Simulation summary

compound; symmetry; case; theory; remark; result
Co4 Fe1 (1 0 0); I4/m, #87; 9.4 Å slab; HSE06; -; "near-Fermi-level density of states (DOS, window half-width ≈ 0.2 eV) 0.311 states/eV per atom; spin polarisation near the Fermi level -27.07 %; maximum local spin moment 3.369 Bohr magnetons"
WCr5; C2/m; (110) surface, 11.0 Å film; r²SCAN+rVV10; -; work function Φ 4.26 eV
A15 Mo3Ge; Pm-3n; Co substituting for Ge, 1 in 8; PBEsol; -; near-Fermi-level density of states (DOS, window half-width ≈ 0.4 eV) 0.572 states/eV per atom
Au3 Ba2 O6 Sr1; C2/m, #12; -; LDA; -; computed energy band gap 0.00 eV
Ag8 In3; C2/m, #12; -; r²SCAN+D3(BJ)-ATM+SOC; -; near-Fermi-level density of states (DOS, window half-width ≈ 0.4 eV) 0.265 states/eV per atom
Ba1 Pt1 S6; P-1, #2; neutral platinum-on-sulfur antisite (Pt_S) (next to 1 Pt and 1 S), supercell of 24 atoms; GW (G0W0@PBE); -; "computed largest energy gap near the Fermi level 1.448 eV; computed energy of the lowest unoccupied state relative to the highest occupied state 1.448 eV"
Pt3 S8 Sn1; P2/m, #10; free-standing 2D crystal, 2L; rVV10; -; E_vac − E_CBM 5.07 eV
ordered Ga0.5Al0.5Te0.5S0.5; P3m1, #156; -; PBEsol+D3(BJ); -; computed energy band gap 0.88 eV
Cd6 S4 Se1 Te1; R3, #146; neutral sulfur vacancy (V_S) (site 1 of 2), 24-atom cell, μi = μi(pure element); PET-OMat-S+D3(BJ) (machine-learned potential); -; E_form 2.71 eV
BaAu11Zn; C2/m; In substituting for Au (next to 8 Au and 2 Zn), 9.09% In; BLYP; doubtful: it relaxed to a cell whose proportions differ from the given one's by over 8%; near-Fermi-level density of states (DOS, window half-width ≈ 0.4 eV) 0.289 states/eV per atom
LaHf2Ir2; I4/mmm; -; LDA; doubtful: it includes the strain energy of another functional's geometry; heat of formation -0.79 eV per atom
Ba2 Bi2 Cd1 (1 0 0); Cmc21, #36; 10.0 Å slab; r²SCAN+rVV10; -; E_vac − E_CBM 3.05 eV
ordered Sc2CS0.5Se0.5 (11-20); P-6m2, #187; 3.4 Å slab; PBEsol; -; E_vac − E_CBM 2.87 eV
Pt2 Sc1 Zn3; P6/mmm, #191; neutral scandium-on-zinc antisite (Sc_Zn), supercell of 36 atoms; HSE06; -; near-Fermi-level density of states (DOS, window half-width ≈ 0.4 eV) 0.396 states/eV per atom
Al1 Cu1 Rh1 Sc1 (1 1 0); F-43m, #216; 10.9 Å slab; r2SCAN; -; near-Fermi-level density of states (DOS, window half-width ≈ 0.2 eV) 0.568 states/eV per atom
Au1 Ti1; -; (100) slab, about 14 Å thick, with silver in place of the outermost gold; HSE06; -; magnetic moment per atom 0.71 μ_B/atom